Formula  Symmetry  Case  Theory  Remark  Result
GeSi8C  R3m  under 16 GPa  MACE-MPA-0 (machine-learned potential)  -  min. optical phonon freq. at Γ (imag. as negative) 50.25 1/cm
AgIn  P21/m  -  HSE06  -  V/N 21.2 Å³/atom
In5As3Sb2  R3m  -  r2SCAN  -  volumetric mass density 5.555 g/cm3; mean distance to the closest neighbouring atom 2.683 Å; unit cell dimension a 4.450 Å; unit-cell parameter c 54.52 Å; mean distance d_avg of the 4 nearest atoms from the In site 2.727 Å
Mg2Hg4Se5S  Cm  +1.5% isotropic strain within the (100) plane  r2SCAN+D4  -  V/N 27.8 Å³/atom
TaTi2Mo3  P4/mmm  -  LDA+SOC  doubtful: it includes the strain energy of another functional's geometry  formation enthalpy -0.08 eV atom⁻¹
Hf5Si  R32  lattice parameters set to Ti5Si values  rMS-RPBEl  -  density of states N(E) averaged over approximately EF ± 0.2 eV 0.677 states/eV per atom
NbMoRh2Al4  P-4m2  -  PET-OMat-S (machine-learned potential)  -  shear modulus (VRH average) 33.10 GPa; modulus of elasticity (Hill average) 92.71 GPa; elastic tensor component C11 175.7 GPa; elastic tensor component C12 169.1 GPa; elastic tensor component C13 122.7 GPa; elastic tensor component C33 214.9 GPa
PbCdSnTe3  Imm2  -  r2SCAN  -  V/N 31.8 Å³/atom
CaCdF4  I4_1/amd  -  PBEsol+D3(BJ)  -  formation enthalpy -3.09 eV atom⁻¹
SrIn2P2  R-3m  -  r2SCAN+SOC  -  formation enthalpy -0.79 eV atom⁻¹
Cd3Zn3S2Te4  Cm  +1.5% isotropic strain within the (001) plane  PBEsol  without LO-TO splitting  highest optical phonon frequency at Γ 273 1/cm
CsBa2TlI6  R3  -  r2SCAN+D4  -  calculated electronic band gap 4.33 eV
Y4Ti4Ga3Ge  I4mm  -  r2SCAN  doubtful  elastic tensor component C44 52.83 GPa; polycrystalline Poisson's ratio ν (Hill average) 0.245; polycrystalline longitudinal elastic wave velocity vl 5.200 km/s; aggregate shear-wave velocity VS 3.024 km/s; ΘD (elastic) 358.5 K
Mo4Se7S  Cm  -  rVV10  -  formation enthalpy -0.54 eV atom⁻¹
Bi2OSe2  C2/m  -  r2SCAN+D3(BJ)  without LO-TO splitting  highest optical phonon frequency at Γ 557 1/cm
TaMo2Si2C5  P3m1  -  vdW-DF3-opt2  -  formation enthalpy 0.14 eV atom⁻¹
MgCd2Te3  Cmc2_1  -  r2SCAN+D3(BJ)  -  V/N 34.1 Å³/atom
NbAuAl  I4mm  -  WC  -  formation enthalpy -0.32 eV atom⁻¹
Ba2RuInO6  Fm-3m  -  r2SCAN  not the ground state; doubtful  directionally averaged hole effective mass (harmonic mean) 2.219 mₑ
Sc2SiGe  Amm2  -  HSE06  -  B0 104 GPa
CsRbKBi  F-43m  -  LDA  -  conduction-band effective mass 0.05 mₑ
Sr5AsP7  Cm  -  PBEsol  doubtful  mean electronic dielectric constant ε∞ 9.762; n∞ (orientational average) 3.124
Ga5AlAs4Sb2  P3m1  -  PET-OMAD-S (machine-learned potential)  -  V/N 24.6 Å³/atom
Y3PtNi2  P4/mmm  -  HSE03  -  V/N 20.0 Å³/atom